Simulation summary

[HSE06 on r2SCAN geometries] amorphous In-Ga-Zn oxide (In:Ga:Zn = 3:1:1), O atom (bonded to 2 In, 1 Ga and 1 Zn; 2.84 Å from the defect) at interstitial H (charge -1; as H on metal; nearest metals Zn at 1.6 Å, In at 2.0 Å, In at 2.7 Å, Ga at 3.1 Å and In at 3.4 Å) (remark: such values missed their lab check; a learned potential made the glass; usually not the lowest form at this charge): ¹⁷O quadrupolar coupling constant C_Q = -3.56 MHz
[r2SCAN with semicore states] non-crystalline In-Ga oxide of metal composition In:Ga = 3:1, O atom (bonded to 3 In and 1 Ga at 1.93 to 2.24 Å), defect-free, quenched sample 5 (remark: such values missed their lab check; a learned potential made the glass): ¹⁷O quadrupolar coupling constant C_Q = 2.43 MHz
[HSE06 on r2SCAN geometries] In-Ga-Zn oxide (amorphous, 1:3:6 metal atomic ratio), O atom (bonded to 1 Ga and 3 Zn; 3.57 Å from the defect) at an O vacancy with one H 3.6 Å away (charge -1; as H on metal; the missing O was bonded to 4 Zn; the metals nearest to the vacant site are Zn at 1.6 Å, In at 1.6 Å, Zn at 1.9 Å, Zn at 3.3 Å and Zn at 3.5 Å) (remark: such values missed their lab check; a learned potential made the glass; metals trap two of the electrons, and in HSE06 such forms are almost never as stable as charge +1): ¹⁷O quadrupolar coupling constant C_Q = 1.91 MHz
[HSE06 on r2SCAN geometries] In-Ga-Zn oxide (amorphous, 1:4:1 metal atomic ratio), O atom (neighbours Ga at 1.84 Å (which has 4 O), Ga at 1.86 Å (4 O), Zn at 2.01 Å (4 O); 2.18 Å from the defect) at an O vacancy (charge +2; the missing O was bonded to 2 Ga and 1 Zn; nearest metals Ga at 2.0 Å, Ga at 2.3 Å, Ga at 2.6 Å, Zn at 2.7 Å and In at 3.4 Å) (remark: such values missed their lab check; a learned potential made the glass; includes a lasting rearrangement of the glass): ¹⁷O quadrupolar coupling constant C_Q = 3.95 MHz, asymmetry ηQ of the quadrupole coupling tensor = 0.30
[LAK on r2SCAN geometries] non-crystalline Ga-Zn oxide of metal composition Ga:Zn = 5:1, O atom (bonded to 3 Ga; 3.83 Å from the defect) at an O vacancy holding one H (charge +1; as H on metal; the missing O was bonded to 3 Ga; nearest metals Ga at 1.6 Å, Ga at 1.9 Å, Ga at 3.0 Å, Ga at 3.2 Å and Ga at 3.6 Å) (remark: such values missed their lab check; a learned potential made the glass; includes a lasting rearrangement of the glass): ¹⁷O quadrupolar coupling constant C_Q = 5.71 MHz
[HSE06 on r2SCAN geometries] In-Ga-Zn oxide (amorphous, 2:3:1 metal atomic ratio), O atom (bonded to 1 In and 3 Ga; 3.46 Å from the defect) at an O vacancy (charge +2; the missing O was bonded to 1 In, 2 Ga and 1 Zn; nearest metals Zn at 2.2 Å, Ga at 2.3 Å, Ga at 2.3 Å, In at 2.5 Å and Ga at 3.3 Å) (remark: such values missed their lab check; a learned potential made the glass; includes a lasting rearrangement of the glass): ¹⁷O quadrupolar coupling constant C_Q = 3.59 MHz
[r2SCAN with semicore states] non-crystalline In-Ga oxide of metal composition In:Ga = 1:5, O atom (bonded to 1 In and 2 Ga at 1.79 to 2.02 Å), defect-free, quenched sample 3 (remark: such values missed their lab check; a learned potential made the glass): ¹⁷O quadrupolar coupling constant C_Q = 5.82 MHz
[LAK on r2SCAN geometries] In-Ga-Zn oxide (amorphous, 2:1:3 metal atomic ratio), O atom (bonded to 1 In, 1 Ga and 1 Zn; 3.18 Å from the defect) at interstitial H (charge +1; as a hydroxyl; nearest metals Zn at 2.4 Å, In at 2.7 Å, In at 2.7 Å, Zn at 2.9 Å and Zn at 3.0 Å) (remark: such values missed their lab check; a learned potential made the glass): ¹⁷O quadrupolar coupling constant C_Q = 4.05 MHz
[HSE06 on r2SCAN geometries] am-Ga2O3, O atom (bonded to 2 Ga; 1.68 Å from the defect) at interstitial H (charge -1; as a hydroxyl; nearest metals Ga at 2.5 Å, Ga at 2.5 Å, Ga at 2.7 Å, Ga at 3.2 Å and Ga at 3.2 Å) (remark: such values missed their lab check; a learned potential made the glass; metals trap two of the electrons; the sign means little, as η is near 1): ¹⁷O quadrupolar coupling constant C_Q = -4.84 MHz
[r2SCAN] non-crystalline Ga-Zn oxide of metal composition Ga:Zn = 2:1, O atom (neighbours Ga at 1.86 Å (which has 4 O), Ga at 1.89 Å (4 O), Ga at 1.95 Å (3 O); 3.18 Å from the defect) at an O vacancy (charge 0; the missing O was bonded to 2 Ga and 1 Zn; nearest metals Zn at 1.6 Å, Ga at 1.7 Å, Ga at 2.4 Å, Ga at 3.1 Å and Ga at 3.2 Å) (remark: such values missed their lab check; a learned potential made the glass): ¹⁷O quadrupolar coupling constant C_Q = 5.18 MHz, asymmetry ηQ of the quadrupole coupling tensor = 0.24
[LAK on r2SCAN geometries] In-Ga-Zn oxide (amorphous, 2:1:2 metal atomic ratio), O atom (bonded to 3 In; 2.62 Å from the defect) at an O vacancy holding one H (charge -1; as H on metal; the missing O was bonded to 3 In and 1 Zn; nearest metals In at 1.8 Å, In at 2.2 Å, Zn at 2.2 Å, In at 2.3 Å and Zn at 3.7 Å) (remark: such values missed their lab check; a learned potential made the glass; it may ionize in a larger cell; metals trap two of the electrons, and in HSE06 such forms are almost never as stable as charge +1): ¹⁷O quadrupolar coupling constant C_Q = 3.34 MHz
[LAK on r2SCAN geometries] In-Ga-Zn oxide (amorphous, 5:1:6 metal atomic ratio), O atom (bonded to 2 In and 2 Zn; 3.00 Å from the defect) at interstitial H (charge -1; as H on metal; nearest metals Zn at 1.7 Å, Zn at 1.8 Å, Zn at 2.9 Å, Zn at 2.9 Å and In at 3.1 Å) (remark: such values missed their lab check; a learned potential made the glass; usually not the lowest form at this charge; the sign means little, as η is near 1): ¹⁷O quadrupolar coupling constant C_Q = 2.54 MHz
[LAK on r2SCAN geometries] amorphous In-Zn oxide (In:Zn = 1:2), O atom (bonded to 2 In and 2 Zn; 3.94 Å from the defect) (the higher in coupling of 2 such) at an O vacancy holding two H (charge +2; as one H on metal and a hydroxyl; the missing O was bonded to 2 In and 2 Zn; nearest metals In at 2.1 Å, Zn at 2.1 Å, Zn at 2.4 Å, In at 2.8 Å and Zn at 3.0 Å) (remark: such values missed their lab check; a learned potential made the glass): ¹⁷O quadrupolar coupling constant C_Q = 1.54 MHz
[LAK on r2SCAN geometries] non-crystalline In-Zn oxide of metal composition In:Zn = 5:1, O atom (bonded to 2 In and 2 Zn; 3.74 Å from the defect) at interstitial H (charge -1; as a hydroxyl; nearest metals Zn at 2.5 Å, Zn at 2.6 Å, In at 2.7 Å, In at 2.7 Å and In at 2.8 Å) (remark: such values missed their lab check; a learned potential made the glass; it may ionize in a larger cell; metals trap two of the electrons, and in HSE06 such forms are almost never as stable as charge +1): ¹⁷O quadrupolar coupling constant C_Q = 1.26 MHz
[LAK on r2SCAN geometries] amorphous In-Ga oxide (In:Ga = 2:1), O atom (bonded to 2 In and 2 Ga; 2.52 Å from the defect) at an O vacancy holding one H (charge -1; as H on metal; the missing O was bonded to 2 In and 1 Ga; nearest metals Ga at 1.5 Å, In at 2.0 Å, In at 2.6 Å, In at 3.2 Å and Ga at 3.2 Å) (remark: such values missed their lab check; a learned potential made the glass; it may ionize in a larger cell; metals trap two of the electrons, and in HSE06 such forms are almost never as stable as charge +1): ¹⁷O quadrupolar coupling constant C_Q = -2.36 MHz
[HSE06 on r2SCAN geometries] In-Ga-Zn oxide (amorphous, 1:1:2 metal atomic ratio), O atom (bonded to 1 Ga and 2 Zn; 2.82 Å from the defect) at an O vacancy holding one H (charge -1; as H on metal; the missing O was bonded to 1 Ga and 2 Zn; nearest metals Zn at 1.6 Å, Ga at 1.7 Å, Zn at 2.1 Å, Zn at 3.2 Å and Ga at 3.3 Å) (remark: such values missed their lab check; a learned potential made the glass; it may ionize in a larger cell; metals trap two of the electrons, and in HSE06 such forms are almost never as stable as charge +1): ¹⁷O quadrupolar coupling constant C_Q = -2.67 MHz
[LAK on r2SCAN geometries] non-crystalline Ga-Zn oxide of metal composition Ga:Zn = 1:5, O atom (bonded to 1 Ga and 3 Zn at 1.87 to 2.09 Å) (the higher in coupling of 2 such), defect-free, quenched sample 4 (remark: such values missed their lab check; a learned potential made the glass; the sign means little, as η is near 1): ¹⁷O quadrupolar coupling constant C_Q = 2.62 MHz
[HSE06 on r2SCAN geometries] non-crystalline In-Zn oxide of metal composition In:Zn = 2:1, O atom (neighbours Zn at 2.06 Å (which has 4 O), In at 2.17 Å (5 O), In at 2.18 Å (6 O), In at 2.18 Å (5 O); 3.25 Å from the defect) at an O vacancy (charge 0; the missing O was bonded to 3 In and 1 Zn; nearest metals In at 1.6 Å, Zn at 1.8 Å, In at 2.0 Å, In at 2.9 Å and In at 3.7 Å) (remark: such values missed their lab check; a learned potential made the glass; includes a lasting rearrangement of the glass; the sign means little, as η is near 1): ¹⁷O quadrupolar coupling constant C_Q = 1.19 MHz, asymmetry ηQ of the quadrupole coupling tensor = 1
[LAK on r2SCAN geometries] non-crystalline In-Ga oxide of metal composition In:Ga = 1:2, O atom (bonded to 1 In and 3 Ga; 3.99 Å from the defect) at an O vacancy holding one H (charge +1; as H on metal; the missing O was bonded to 1 In and 2 Ga; nearest metals Ga at 1.8 Å, Ga at 1.9 Å, In at 2.1 Å, Ga at 3.0 Å and Ga at 3.3 Å) (remark: such values missed their lab check; a learned potential made the glass): ¹⁷O quadrupolar coupling constant C_Q = 2.37 MHz
[LAK on r2SCAN geometries] In-Ga-Zn oxide (amorphous, 1:3:2 metal atomic ratio), O atom (bonded to 2 Ga and 2 Zn at 1.87 to 2.26 Å), defect-free, quenched sample 6 (remark: such values missed their lab check; a learned potential made the glass): ¹⁷O quadrupolar coupling constant C_Q = 2.83 MHz
[r2SCAN] non-crystalline Ga-Zn oxide of metal composition Ga:Zn = 1:2, O atom (bonded to 1 Ga and 3 Zn; 3.53 Å from the defect) at an O vacancy holding two H (charge +2; as one H on metal and a hydroxyl; the missing O was bonded to 1 Ga and 3 Zn; nearest metals Zn at 1.7 Å, Zn at 2.0 Å, Zn at 2.9 Å, Ga at 3.0 Å and Zn at 3.1 Å) (remark: such values missed their lab check; a learned potential made the glass; includes a lasting rearrangement of the glass; the sign means little, as η is near 1): ¹⁷O quadrupolar coupling constant C_Q = 1.99 MHz, asymmetry ηQ of the quadrupole coupling tensor = 0.98
[HSE06 on r2SCAN geometries] non-crystalline Ga-Zn oxide of metal composition Ga:Zn = 1:1, O atom (bonded to 2 Ga and 2 Zn; 3.21 Å from the defect) at an O vacancy (charge 0; the missing O was bonded to 2 Ga and 1 Zn; nearest metals Ga at 1.6 Å, Zn at 1.7 Å, Ga at 2.8 Å, Zn at 3.0 Å and Ga at 3.2 Å) (remark: such values missed their lab check; a learned potential made the glass): ¹⁷O quadrupolar coupling constant C_Q = 4.08 MHz
[r2SCAN] In-Ga-Zn oxide (amorphous, 4:1:1 metal atomic ratio), O atom (bonded to 3 In and 1 Zn; 3.73 Å from the defect) at interstitial H (charge +1; as a hydroxyl; nearest metals Ga at 2.6 Å, In at 2.6 Å, In at 2.8 Å, In at 3.0 Å and In at 3.3 Å) (remark: such values missed their lab check; a learned potential made the glass; the structure isn't a minimum in HSE06; includes a lasting rearrangement of the glass): ¹⁷O quadrupolar coupling constant C_Q = -2.55 MHz, asymmetry ηQ of the quadrupole coupling tensor = 0.34
[r2SCAN with semicore states] In-Ga-Zn oxide (amorphous, 3:2:1 metal atomic ratio), O atom (bonded to 2 In and 2 Ga at 1.88 to 2.49 Å), defect-free, quenched sample 3 (remark: such values missed their lab check; a learned potential made the glass): ¹⁷O quadrupolar coupling constant C_Q = 5.10 MHz
[LAK on r2SCAN geometries] am-In2O3, O atom (bonded to 3 In at 2.03 to 2.12 Å), defect-free, quenched sample 6 (remark: such values missed their lab check; a learned potential made the glass): ¹⁷O quadrupolar coupling constant C_Q = 5.18 MHz
[r2SCAN] low-density amorphous InGaZnO4 (5.53 g/cm³), O atom (bonded to 1 In and 3 Zn; 2.91 Å from the defect) at an O vacancy holding one H (charge -1; as H on metal; the missing O was bonded to 1 Ga and 2 Zn; nearest metals Zn at 1.2 Å, Zn at 1.8 Å, Ga at 1.9 Å, Zn at 3.3 Å and Ga at 3.8 Å) (remark: such values missed their lab check; a learned potential made the glass; it may ionize in a larger cell; metals trap two of the electrons, and in HSE06 such forms are almost never as stable as charge +1): ¹⁷O quadrupolar coupling constant C_Q = 1.71 MHz, asymmetry ηQ of the quadrupole coupling tensor = 0.77
[HSE06 on r2SCAN geometries] In-Ga-Zn oxide (amorphous, 10:1:1 metal atomic ratio), O atom (bonded to 4 In; 2.83 Å from the defect) at an O vacancy holding one H (charge -1; as H on metal; the missing O was bonded to 3 In and 1 Ga; nearest metals In at 1.8 Å, Ga at 1.9 Å, In at 2.4 Å, In at 2.8 Å and In at 3.4 Å) (remark: such values missed their lab check; a learned potential made the glass; it may ionize in a larger cell; metals trap two of the electrons, and in HSE06 such forms are almost never as stable as charge +1): ¹⁷O quadrupolar coupling constant C_Q = 2.65 MHz
[LAK on r2SCAN geometries] non-crystalline In-Zn oxide of metal composition In:Zn = 1:1, O atom (bonded to 2 In and 1 Zn at 1.98 to 2.11 Å), defect-free, quenched sample 7 (remark: such values missed their lab check; a learned potential made the glass): ¹⁷O quadrupolar coupling constant C_Q = 4.71 MHz
[r2SCAN with semicore states] amorphous In-Zn oxide (In:Zn = 1:5), O atom (bonded to 2 In and 2 Zn at 1.97 to 2.22 Å), defect-free, quenched sample 3 (remark: such values missed their lab check; a learned potential made the glass): ¹⁷O quadrupolar coupling constant C_Q = 3.18 MHz
[HSE06 on r2SCAN geometries] amorphous In-Ga-Zn oxide (In:Ga:Zn = 1:2:1), O atom (bonded to 2 In, 1 Ga and 1 Zn; 2.60 Å from the defect) at an O vacancy holding two H (charge +2; as one H on metal and a hydroxyl; the missing O was bonded to 2 Ga and 1 Zn; nearest metals Ga at 1.7 Å, Zn at 2.1 Å, Ga at 2.9 Å, Ga at 3.1 Å and Zn at 3.3 Å) (remark: such values missed their lab check; a learned potential made the glass; includes a lasting rearrangement of the glass): ¹⁷O quadrupolar coupling constant C_Q = 3.78 MHz
[r2SCAN with semicore states] amorphous In-Ga-Zn oxide (In:Ga:Zn = 2:1:1), O atom (bonded to 1 In, 1 Ga and 1 Zn at 1.83 to 2.25 Å), defect-free, quenched sample 8 (remark: such values missed their lab check; a learned potential made the glass): ¹⁷O quadrupolar coupling constant C_Q = 5.11 MHz